Computed values

Formula, Space group, Case, Theory, Remark, Result
c-Si, -, "substitutional Te dopant adjacent to a substitutional B dopant, charge +1, C3v symmetry, local vibrational mode: the only one, 2-fold degenerate", RPBE at r2SCAN's lattice, -, harmonic wavenumber for a supercell of 64 lattice sites with single-k-point sampling 647 cm^-1
beta-Si₃N₄, -, "O in an interstitial position adjacent to an O dopant on a N site, charge 0, spin 1/2, on the N site with 3 Si at a mean 1.73 Å, about Cs symmetry, nucleus: Si with 4 N at 1.73 to 1.77 Å, 2.49 Å from the atom with the most spin", r2SCAN on HSE06 geometries, -, integrated spin magnetization in the atom's Voronoi volume -0.004 electrons
vacant Si site near the boundary between Si₃N₄ and a Si(001) substrate, -, "1.1 Å into the Si from interface 2, at a site bonded to 2 N + 2 Si", HSE, one site in one model; one charge is only metastable; includes a wider rearrangement of the stack; not converged with the cell's size; this method missed its lab check, Fermi level above the amorphous Si₃N₄ VBM at which charge states +1 and 0 have equal formation energy 0.88 eV; (+1/0) charge transition level below the CBM of amorphous Si₃N₄ 3.56 eV
Me3Al on the unpassivated TaC(100) surface, -, "coverage 0.78 per nm², intact", r2SCAN+rVV10, -, surface deformation energy 0.28 eV; ΔE_def of the adsorbate 1.06 eV; adsorbate-surface interaction energy E_int at the adsorbed geometry -3.55 eV; nonlocal dispersion contribution to the adsorption energy -0.53 eV
L12 LaPd3, Pm-3m, r2SCAN structure, LAK + Boltzmann transport with a constant relaxation time, the same calculation in r2SCAN missed its lab check on Hall coefficients for a constant mean free path, "ordinary RH at 295 K (low-field limit, negative if electron-like) 0.925 ×10⁻¹⁰ m³/C"
hydrogen-passivated silicon (110) surface outside the reaction site, -, "reaction B2H6(g) → BH3* + BH3(g) (dissociative adsorption) at two bonded surface atoms (bare Ge and bare Ge), 1.25 nm² cell", r2SCAN+rVV10, this method missed its lab check on barriers; the products lie above the transition state; the saddle covers only part of the step, "barrier height referenced to the adsorbed state 0.93 eV; saddle-point energy relative to the separated reactants 0.63 eV; max(Ej − Ei) over all states i and later states j of the reaction path, including the desorbed state 1.37 eV"
clean (110)-oriented RuAl surface, -, "C atom (in CO; bonded to O, and to Ru of the surface) of reacted COS (split into CO (on Ru) and S (on Al and Ru)), coverage 1.00 per nm²", PBEsol ΔSCF on r2SCAN+rVV10 geometries, "its lab check passed, but had no case like this; other products may be lower", BE(C 1s) relative to the Fermi edge with single-line experimental calibration 285.72 eV
am-InGaZnO₄, -, "Ga atom (bonded to 5 O; 3.45 Å from the defect) at an O vacancy holding one H (charge -1; as H on metal; the missing O was bonded to 2 Ga and 1 Zn; nearest metals In at 2.0 Å, In at 2.1 Å, In at 2.4 Å, Ga at 2.8 Å and Ga at 3.5 Å)", r²SCAN, "not checked against measurements; a learned potential made the glass; it may ionize in a larger cell; metals trap two of the electrons, and in HSE06 such forms are almost never as stable as charge +1; without the cell's charged background, about 0.2 eV higher per unit of positive charge; with the core hole its sign may differ", "Ga 1s BE shift (initial state only) vs. mean Ga BE of the defect-free film -0.07 eV; Ga 1s binding energy shift in the initial-state approximation, relative to the same atom without the defect -0.12 eV"
"reaction SiF₃N(CH₃)₂(a) → SiF₂N(CH₃)₂(a) + F(a) on δ-Ni₂Si(100), Ni termination, b < a < c axis convention", -, -, r2SCAN+rVV10//rev-vdW-DF2, the same calculation in rev-vdW-DF2 missed its lab check, Ea from the adsorbed reactant 1.03 eV; energy of the activated complex relative to the reactant in the gas phase -0.32 eV
a Si dangling bond (backed by three Si) near the interface of HfO2/SiO2 on Si(001), -, "0.6 Å into the Si from interface 4, the lower (001) face of Si against SiO2, total charge 0, reaction: Si-H → H in one of that atom's back bonds", HISS, one path at one site in one model; the same calculation in HSE06 missed its lab check, "forward reaction barrier 1.67 eV; reverse activation energy 0.25 eV; reaction energy, ΔE 1.42 eV"
a-SiO₂ functionalized with OH at 4.1 groups/nm², -, "Si atom (in SiH2; bonded to 2 H, and to O and Si of the surface) of reacted SiH2 (inserted into a surface Si-O bond), coverage 0.69 per nm²", PBEsol ΔSCF on r2SCAN+rVV10 geometries, "not checked against measurements; one small patch, and a learned potential made the glass; the surface is metastable, as it has a lower form; other products may be lower", ΔEB(Si 2p3/2) relative to Si bound to 2 H in SiH₂(g) -1.42 eV
loss of one H from SiH₃OC(CH₃)(CHC(CH₃)(O))* to form SiH₂OC(CH₃)(CHC(CH₃)(O))* and H* on platinum (111), -, -, optB88-vdW//rev-vdW-DF2, "not checked against measurements; a lower, chelated state may have been missed", "surface reaction energy ΔE, each adsorbate in its own cell -1.76 eV"
O-atom loss on electron ionization of gaseous GeOF₂ (products: GeF₂⁺ + O + 2 e⁻), -, -, CCSD(T)//ωB97X-D3(BJ), not checked against measurements, minimum energy thermochemically required for the reaction at 0 K 14.62 eV
5-layer stack of BN in Ab Ca Bc Ca Ab stacking, -, "sites lettered from the bottom, anions in capitals", HSE06 on r2SCAN+rVV10 geometries, not checked against measurements, conduction band minimum at M relative to the top vacuum level -0.884 eV; layer 1 character of the conduction-band minimum (bottom layer = 1) 16 %; layer 2 character of the conduction-band minimum (bottom layer = 1) 22 %; layer 3 character of the conduction-band minimum (bottom layer = 1) 24 %; layer 4 character of the conduction-band minimum (bottom layer = 1) 22 %; layer 5 character of the conduction-band minimum (bottom layer = 1) 16 %
free pair of neutral carbon and yttrium atoms, -, "lowest electronic state found, relative to the separate atoms", scalar-relativistic PBE0, not checked against measurements, interatomic potential energy U(r) at r = 0.9 Å 64.15 eV; interatomic potential energy U(r) at r = 1 Å 37.25 eV; interatomic potential energy U(r) at r = 1.1 Å 20.98 eV; interatomic potential energy U(r) at r = 1.2 Å 11.13 eV; interatomic potential energy U(r) at r = 1.3 Å 5.165 eV; interatomic potential energy U(r) at r = 1.4 Å 1.485 eV
cleavage of the Si–N bond by HF in water for the Si(NH₂)₃-N(CH₃)₂ cluster model of SiCN, -, "3 further explicit waters, etchant at 1 mol/L, associative path", LC-ωPBE-D3(BJ)/SMD//B3LYP-D4, this method missed its lab check; ωB97M-V's Si-N barriers are far below those from measured etch rates, Gibbs free energy barrier at 25 °C (largest rise from the reactants or any preceding minimum) 26.9 kJ/mol; log10 of the per-bond transition state theory rate in s⁻¹ at 25 °C in 1 M etchant 8.1
amorphous Al₂O₃ with 7.2 OH per 100 Å² of surface, -, "MoO2Cl2 adsorbed on a full inhibitor layer of butyl(dimethylamino)dimethylsilane (bound by SiMe2(nBu)(NMe2) + H* → SiC6H15* + C2H7N; 2.7 per nm²), less one molecule per cell,, 1.11 nm² cell, gas at 10 Pa", transition-state theory on r2SCAN+rVV10, not checked against measurements; one patch of a glass that a learned potential made; the reference layer relaxed to a lower form; the slab has a lower form; with estimated vibrations, "log₁₀ of the equilibrium fractional surface coverage of the undissociated molecule at 400 °C, reactions excluded -6.7"
adsorbate-free W (110) facet, -, "C atom (in C5MoO5; bonded to O and Mo, and to 3 W of the surface; C-O 1.31 Å, C-Mo 2.17 Å, C-surface W 2.20 to 2.32 Å) of the adsorbed product of the step Mo(CO)6 → Mo(CO)5* + CO*, coverage 0.88 per nm²", PBEsol ΔSCF on r2SCAN+rVV10 geometries, not checked against measurements; the product may have lower forms, C 1s core-level shift (work function of the adsorbate-free surface added) with respect to C bound to O and Mo in gaseous molybdenum hexacarbonyl -3.64 eV
reaction Al(EtCp)Cl* → Al(EtCp)* + Cl* on Al/Co-terminated CoAl(110), -, -, optB88-vdW//rev-vdW-DF2, "the same calculation in rev-vdW-DF2 missed its lab check; the barrier may be too low, as DFT didn't follow the whole path", Ea from the adsorbed reactant 0.92 eV
(001)-oriented SrRuO₃/P4mm-BaTiO₃/SrRuO₃ heterostructure with SrO-terminated electrodes under short-circuit boundary conditions, -, "17 cation planes thick, ending in TiO2, cubic perovskite SrRuO3 strained to fit the film, abrupt single-domain model, with Hf in place of all the outermost cations at its top interface, polarized toward the top interface", r2SCAN+rVV10, not checked against measurements, Pz(E = 0) of the mid-film structure 23.3 μC cm⁻²; electric flux density at the center of the film 22.2 μC cm⁻²; out-of-plane lattice strain in the center of the film relative to bulk under the same in-plane strain -0.9 %; mean out-of-plane polar shift between the cation and anion sublattices in the bulk 0.14 Å
CH₃C(C)CH₃* → CH₃C(C)CH₂* + H* on the Si-terminated Mo₅Si₃(110) surface, -, -, RPBE//rev-vdW-DF2, -, Ea from the adsorbed reactant 1.10 eV
ordered Na₀.₅Li₂.₅Sn₂, R3m, r2SCAN structure, HSE, -, "ρ₀λ product along a (constant mean free path approximation) 35.5 ×10⁻¹⁶ Ω m²; resistivity–mean free path product for transport along c, constant-λ approximation 37.9 ×10⁻¹⁶ Ω m²; resistivity scaling figure of merit ρλ (constant-λ approximation, from orientation-averaged σ) 36.3 ×10⁻¹⁶ Ω m²"
Ruddlesden-Popper phase Ca₃Zr₂O₇, -, "(001) film at +2% biaxial strain, space group Cmc21, the ideal Ruddlesden-Popper cell's axes a ≤ b", GGA-PBEsol, not checked against measurements, average polar displacement of Zr along a 0.054 Å; mean Zr polar displacement along the b axis 0.054 Å; average c-axis polar displacement of zirconium atoms 0.000 Å
"hydroxylated monoclinic ZrO2(-111), with 4.5 bridging OH per nm²", -, "C atom (in C9H17N2Zr; bonded to H, 2 C and Zr; one of 5 alike) of the adsorbed product of the step O-H* + ZrCp(NMe2)3 → O-Zr(C5H5)(NMe2)2* + HNMe2, coverage 0.75 per nm²", r2SCAN ΔSCF on r2SCAN+rVV10 geometries, not checked against measurements; the product may have lower forms, "core-level C 1s binding-energy shift (relative to C bonded to H, 2 C and Zr in gaseous ZrCp(NMe2)3) -0.64 eV; initial-state part of the C 1s shift (relative to C bonded to H, 2 C and Zr in gaseous ZrCp(NMe2)3) 0.23 eV; final-state (screening) part of the C 1s shift (relative to C bonded to H, 2 C and Zr in gaseous ZrCp(NMe2)3) -0.87 eV"
"Cl abstraction from adsorbed SiCl₂OC(CH₃)(CHC(CH₃)(O)), giving SiClOC(CH₃)(CHC(CH₃)(O))* + Cl*, on Si-terminated NiSi₂(111)", -, -, harmonic transition-state theory on RPBE//rev-vdW-DF2, -, "log10 k_fwd (s⁻¹) at 200 °C 4.8; log10 k_fwd (s⁻¹) at 300 °C 6.2; log10 k_fwd (s⁻¹) at 400 °C 7.1; lg(k_rev/s⁻¹) at 300 °C, site-normalised, unit coverages 5.5"
InSb, F-43m, "twin lamella three spacings thick on (111), both faces together", LDA on r2SCAN geometries, -, "electron potential-energy step across the fault, towards the cation face -0.006 eV"
5-atom zinc nucleus on the clean monoclinic HfO₂(1̄11) surface, -, lowest heaped or upright form, r2SCAN+rVV10, -, "shortest Zn-Zn distance in the cluster 2.43 Å; minimum distance to surface O atoms 1.97 Å; net Bader charge of the cluster 0.30 e; cluster net spin magnetic moment from Hirshfeld analysis 0.0 μ_B; adhesion energy of the cluster to the support, without cluster relaxation energy (positive = attractive) 2.47 eV"
a-InGaZnO (In:Ga:Zn = 2:1:1), -, "H atom (of a hydroxyl; nearest O at 0.968 and 2.55 Å; its O has In at 2.24 Å (which has 5 O), In at 2.35 Å (6 O), In at 2.48 Å (4 O)) at interstitial H (charge -1; as a hydroxyl; nearest metals In at 2.7 Å, In at 2.8 Å, In at 2.9 Å, Ga at 2.9 Å and Ga at 2.9 Å)", LAK on r2SCAN geometries, "such values missed their lab check, which had only other elements; a learned potential made the glass; metals trap two of the electrons, and in HSE06 such forms are almost never as stable as charge +1; includes a lasting rearrangement of the glass", ²H quadrupole coupling constant C_Q 0.301 MHz; electric-field-gradient (EFG) asymmetry η 0.05
cubic diamond (C), -, "substitutional Cl dopant, charge +2, 1 unpaired electron, no free-carrier scattering", HSE06 (partly with r2SCAN force constants) + T-matrix and Boltzmann transport, "the same calculation in r2SCAN missed its lab check on dopants that give free carriers; leaves out scattering by the defect's spin or reorientation; from a small supercell, whose images affect the defect strongly; the force constants are rough", phononic thermal conductivity at 300 K with 1 × 10¹⁷ defects per cubic centimeter 2590 W/mK; lattice thermal conductivity at 300 K for a defect concentration of 1 × 10¹⁸ cm⁻³ 2380 W/mK; phonon thermal conductivity at 300 K and a defect density of 1 × 10¹⁹ cm⁻³ 1550 W/mK; phonon thermal conductivity at 300 K and a defect density of 1 × 10²⁰ cm⁻³ 591 W/mK
gaseous Ir(MeCp)(CO)2, -, name: dicarbonyl(methylcyclopentadienyl)iridium, binary-encounter-Bethe (BEB) theory on Hartree-Fock orbitals with an ωB97M-V threshold, not checked against measurements; Hartree-Fock's electronic state may differ from DFT's, total ionisation cross section σ_ion for 8 eV electrons 0.104 Å²; total ionisation cross section σ_ion for 10 eV electrons 0.582 Å²; total ionisation cross section σ_ion for 12 eV electrons 1.55 Å²; total ionisation cross section σ_ion for 15 eV electrons 3.42 Å²; total ionisation cross section σ_ion for 20 eV electrons 7.58 Å²; total ionisation cross section σ_ion for 30 eV electrons 14.8 Å²
CsCl-type OsAl, -, r2SCAN structure, PBEsol + Boltzmann transport with a constant mean free path, the same calculation in r2SCAN missed its lab check, "ordinary RH at 295 K (low-field limit, negative if electron-like) 1.30 ×10⁻¹⁰ m³/C"
C-precovered Rh(111) (4.0 C per nm²) with adsorbed CN, -, 1.01 nm² cell, rev-vdW-DF2, "this method missed its lab check on clean surfaces; the layer rearranges into a higher form than its reference, and a lower one may exist", E_f [CH₄(g)/NH₃(g)/H₂(g) reference] 2.62 eV; ΔΔE_ads vs. clean surface (positive = weaker binding) 0.41 eV